{"formula": "the transition state in the aqueous cleavage of the Ti-O bond of Ti(OH)F2-OTi(OH)3 (a cluster model of TiO2) by OH⁻", "case": "3 further explicit waters, etchant at 1 mol/L, hydrolysis; at this point: Ti-O breaks", "xc": "B3LYP-D4/C-PCM", "internuclear distance of the scissile Ti–O bond to the leaving group [Å]": 2.886, "magnitude of the imaginary vibrational frequency [cm⁻¹]": 88}
{"formula": "pristine Cu(100)", "case": "surface Cu atom (bonded to 8 Cu, and to 2 C of the adsorbate; level with the adsorbate-free surface's top heavy atom; one of 2 alike) beside intact adsorbed aniline, adsorbed at a surface density of 0.99 × 10¹⁴ per cm²", "xc": "r2SCAN on r2SCAN+rVV10 geometries", "initial-state Bader charge of Cu (no core hole) [e]": 0.10, "net Bader charge of the core-ionized copper atom, core-hole charge included [e]": 0.58, "spread of initial-state Cu 2p3/2 binding-energy shifts over like sites (maximum minus minimum) [eV]": 0.12}
{"formula": "HfZrO₄", "sg": "Pc", "case": "Mg-for-Hf substitution adjacent to an interstitial H atom (Mg_Hf–Hᵢ), spin state with total moment 1 μB for defect charge 0 and 0 μB for defect charge -1, metastable form of the defect at charge 0", "xc": "HSE06", "remark": "one charge is never the lowest (negative U); the host also self-traps holes; such energies were too low in their lab check", "vertical hole photoionization energy of the defect in charge state 0 [eV]": 2.53}
{"formula": "SiH2Cl2 adsorbed on Si-terminated C54-TiSi2(111) precovered with 10.3 CH3 per nm²", "case": "1.36 nm² cell", "xc": "RPBE//rev-vdW-DF2", "remark": "the same calculation in rev-vdW-DF2 missed its lab check on clean surfaces; the surface itself rearranges; the layer rearranges into a lower form than its reference; an adsorbed state may be short-lived; the layer has a lower arrangement that the search missed; may include a further rebuilding of the surface; it binds differently on the clean surface", "adsorption energy difference from the bare surface (positive if weaker) [eV]": -0.19}
{"formula": "pre-reaction complex of the gas-phase ligand exchange Nb(CH₃)₃Cl₂ + Zn(C₂H₅)₂ → Nb(C₂H₅)(CH₃)₃Cl + Zn(C₂H₅)Cl", "case": "singlet spin state", "xc": "ωB97X-D3(BJ)", "entropy minus the summed entropies of the isolated reactants, all at 1 bar and 298 K [J/(mol K)]": -173.1, "Hirshfeld group charge Q of the atoms originating from the first reactant [e]": 0.08}
{"formula": "amorphous ternary oxide containing indium and zinc in a mole ratio of 1 to 5", "case": "O atom (bonded to 4 Zn; 2.90 Å from the defect) at an O vacancy holding two H (charge +2; as one H on metal and a hydroxyl; the missing O was bonded to 4 Zn; nearest metals Zn at 1.9 Å, Zn at 2.0 Å, Zn at 2.2 Å, Zn at 2.4 Å and Zn at 2.7 Å)", "xc": "r²SCAN", "remark": "such values missed their lab check; a learned potential made the glass", "¹⁷O C_Q [MHz]": 0.71, "asymmetry parameter η of the electric field gradient tensor": 0.39}
{"formula": "reaction Ni(dmap)* + H* → Ni* + Hdmap* on Al-terminated Ni2Al3(10-11)", "case": "Hdmap: 1-dimethylamino-2-propanol, dmap: 1-dimethylamino-2-propoxide", "xc": "r2SCAN+rVV10//rev-vdW-DF2", "remark": "the same calculation in rev-vdW-DF2 missed its lab check; the saddle is only one stage's, and another may be higher; DFT didn't follow the whole path", "activation energy relative to the separately adsorbed reactants [eV]": 2.25}
{"formula": "gas-phase ligand exchange Ir(Me-amd)(CO)2 + AlH3 → IrH(CO)2 + AlH2(Me-amd)", "case": "Me-amd: N,N'-dimethylacetamidinate", "xc": "ωB97X-D3(BJ)", "R_Ir–N (reacting bond in reactant 1) [Å]": 2.08, "Mayer bond order of the reacting Ir-N bond in the first reactant": 1.02, "Hirshfeld charge of Ir in the first reactant [e]": 0.06, "Al–H bond length (reacting bond, second reactant) [Å]": 1.59, "BO_Mayer(Al–H) of the reacting bond in reactant 2": 0.95, "Hirshfeld charge of the aluminum atom in the second reactant [e]": 0.49}